{"formula": "the gas-phase ligand exchange Hf(N(CH3)2)3Cp + Al(CH3)3 → Hf(N(CH3)2)2(CH3)Cp + Al(N(CH3)2)(CH3)2", "xc": "transition-state theory with Eckart tunneling on PW6B95-D3(BJ)//ωB97X-D3(BJ)", "remark": "not checked against measurements; part of the path wasn't followed, so the barrier may be higher; overstated, as the saddle lies below the reactants", "log10 k_HPL at 100 °C (k in cm³/molecule/s)": -13.5, "log10 k_HPL at 200 °C (k in cm³/molecule/s)": -14.1, "log10 k_HPL at 300 °C (k in cm³/molecule/s)": -14.4, "log10 k_HPL at 400 °C (k in cm³/molecule/s)": -14.6}
{"formula": "the gas-phase protolysis Si(CH3)4 + N2H4 → Si(CH3)3(NHNH2) + CH4", "xc": "transition-state theory with Eckart tunneling on PBE0-D3(BJ)//ωB97X-D3(BJ)", "remark": "the same calculation in ωB97M-V missed its lab check on rates", "log10 k_HPL at 100 °C (k in cm³/molecule/s)": -42.0, "log10 k_HPL at 200 °C (k in cm³/molecule/s)": -36.0, "log10 k_HPL at 300 °C (k in cm³/molecule/s)": -32.1, "log10 k_HPL at 400 °C (k in cm³/molecule/s)": -29.3}